At the r2SCAN+rVV10 level, TlFeTe2 (No. 12) shows a largest atomic magnetic moment of 3.23 Bohr magnetons, a magnetisation μ0M of 0.00 T and an energy by which FM order is favored over the best competing order of -299 meV per magnetic atom. At the r2SCAN level, Y2ZnRuO6 (No. 73) shows a largest atomic magnetic moment of 1.17 Bohr magnetons, a magnetisation μ0M of 0.00 T and an energy by which FM order is favored over the best competing order of -4 meV per magnetic atom. According to r2SCAN+rVV10, FeScAlCrTe6 (No. 14) has a largest atomic magnetic moment of 3.46 Bohr magnetons, a magnetisation μ0M of 0.00 T and an energy by which FM order is favored over the best competing order of -85 meV per magnetic atom. At the r2SCAN+rVV10 level, MnZn2Ga2P4 (No. 57) shows a largest atomic magnetic moment of 3.83 Bohr magnetons, a magnetisation μ0M of 0.00 T and an energy by which FM order is favored over the best competing order of -29 meV per magnetic atom. At the r2SCAN+U level, Mn2O(AsO4) (No. 15) (remark: the magnetic order is undecided) shows a largest atomic magnetic moment of 4.20 Bohr magnetons, a magnetisation μ0M of 0.00 T and an energy by which FM order is favored over the best competing order of -17 meV per magnetic atom. At the r2SCAN+rVV10 level, AlTiS3 (No. 12) (remark: the magnetic order is undecided) shows a largest atomic magnetic moment of 0.70 Bohr magnetons, a magnetisation μ0M of 0.04 T, a spin polarization ratio at the Fermi energy (absolute value) of 34 % and an energy by which FM order is favored over the best competing order of 0.0 meV per magnetic atom. At the r2SCAN level, TiFeRh2 (No. 225) shows a largest atomic magnetic moment of 3.42 Bohr magnetons, a magnetisation μ0M of 0.90 T, a spin polarization ratio at the Fermi energy (absolute value) of 54 % and an energy by which FM order is favored over the best competing order of 63 meV per magnetic atom. At the r2SCAN level, ZnPdScF7 (No. 2) shows a largest atomic magnetic moment of 1.36 Bohr magnetons, a magnetisation μ0M of 0.00 T and an energy by which FM order is favored over the best competing order of -70 meV per magnetic atom. According to PBEsol, Ti15Mo6Al7 (No. 148) has a largest atomic magnetic moment of 0.84 Bohr magnetons, a magnetisation μ0M of 0.00 T, a spin polarization ratio at the Fermi energy (absolute value) of 0.00 % and an energy by which FM order is favored over the best competing order of -5 meV per magnetic atom. According to r2SCAN, SrLaAl (No. 11) (remark: the magnetic order is undecided) has a largest atomic magnetic moment of 0.18 Bohr magnetons, a magnetisation μ0M of 0.01 T and a spin polarization ratio at the Fermi energy (absolute value) of 13 %. At the r2SCAN+U level, Ni3InIO8 (P-1) shows a largest atomic magnetic moment of 1.67 Bohr magnetons and a magnetisation μ0M of 0.00 T. At the r2SCAN level, Hf5MnSb2 (No. 140) (remark: the magnetic order is undecided) shows a largest atomic magnetic moment of 2.62 Bohr magnetons, a magnetisation μ0M of 0.13 T, a spin polarization ratio at the Fermi energy (absolute value) of 29 % and an energy by which FM order is favored over the best competing order of 2 meV per magnetic atom. According to HSE06, AgCo(SeO3)2 (P21/c) has a largest atomic magnetic moment of 3.09 Bohr magnetons and a magnetisation μ0M of 0.35 T. According to r2SCAN+rVV10, FeCuAsI (No. 4) has a largest atomic magnetic moment of 2.72 Bohr magnetons, a magnetisation μ0M of 0.00 T, a spin polarization ratio at the Fermi energy (absolute value) of 0.00 % and an energy by which FM order is favored over the best competing order of -78 meV per magnetic atom. According to r2SCAN, MnIrGa (No. 194) has a largest atomic magnetic moment of 3.80 Bohr magnetons, a magnetisation μ0M of 0.00 T, a spin polarization ratio at the Fermi energy (absolute value) of 0.00 % and an energy by which FM order is favored over the best competing order of -36 meV per magnetic atom. According to r2SCAN, V2Mn2Fe2GeSi4 (Ibam) has a largest atomic magnetic moment of 2.25 Bohr magnetons, a magnetisation μ0M of 0.00 T, a spin polarization ratio at the Fermi energy (absolute value) of 0.00 % and an energy by which FM order is favored over the best competing order of -8 meV per magnetic atom.